First-principles data

- monoclinic AsLi5O5 in C2/m: r²SCAN electronic contribution to the dielectric constant from r2SCAN 3.15
- orthorhombic BaBr8Ca7F8 in Cmm2: r²SCAN electronic contribution to the dielectric constant from r2SCAN 3.14
- monoclinic P2S3 in C2: r²SCAN electronic contribution to the dielectric constant from r2SCAN 5.72
- monoclinic BrCl5K2 in P2_1/m: r²SCAN electronic contribution to the dielectric constant from r2SCAN 3.28
- monoclinic Li2NbO6Sb in C2: r²SCAN electronic contribution to the dielectric constant from r2SCAN 3.79
- tetragonal MgSiTe5 in I-4: r²SCAN electronic contribution to the dielectric constant from r2SCAN 11.60
- BaSr(TeO3)2 in P1: r²SCAN electronic contribution to the dielectric constant from r2SCAN 3.46
- PbHfO3 in R3m: r²SCAN electronic contribution to the dielectric constant from r2SCAN 5.31
- trigonal Ag2Cs3LiTe3 in P3m1: r²SCAN electronic contribution to the dielectric constant from r2SCAN 5.49
- rhombohedral Cl2HK in R-3m: r²SCAN electronic contribution to the dielectric constant from r2SCAN 2.09
- monoclinic As4S3Te3 in P2_1: r²SCAN electronic contribution to the dielectric constant from r2SCAN 10.67
- rhombohedral BiInTe3 in R3m: r²SCAN electronic contribution to the dielectric constant from r2SCAN 19.39
- hexagonal NNaSn in P6_3mc: r²SCAN electronic contribution to the dielectric constant from r2SCAN 7.43
- orthorhombic Ga2I4Sr in Cmmm: r²SCAN electronic contribution to the dielectric constant from r2SCAN 5.88
- β-As2Mg3: r²SCAN electronic contribution to the dielectric constant from r2SCAN 8.89
- orthorhombic Cl5K2NOs in Pnma: r²SCAN electronic contribution to the dielectric constant from r2SCAN 3.20
- RbTlSe in P21/m: r²SCAN electronic contribution to the dielectric constant from r2SCAN 5.23
- orthorhombic AlCaO4Y in Cmcm: r²SCAN electronic contribution to the dielectric constant from r2SCAN 3.84
- orthorhombic LaLuSe3 in Cmcm: r²SCAN electronic contribution to the dielectric constant from r2SCAN 7.59
- orthorhombic ClTl in Cmcm: r²SCAN electronic contribution to the dielectric constant from r2SCAN 4.76 [experimental value: ClTl (Pm-3m): electronic permittivity = 5.1 (table mostly at 300 K)]
- chalcopyrite CuGaSe2: r²SCAN electronic contribution to the dielectric constant from r2SCAN 9.61 [experimental value: electronic permittivity = 7.3 (298 K, from refractive index squared)]
- orthorhombic AlKS2 in Pna2_1: r²SCAN electronic contribution to the dielectric constant from r2SCAN 3.66
- Cs3KAu4 in Im-3m: r²SCAN electronic contribution to the dielectric constant from r2SCAN 5.71
- tetragonal AgKTe in P4/nmm: r²SCAN electronic contribution to the dielectric constant from r2SCAN 5.97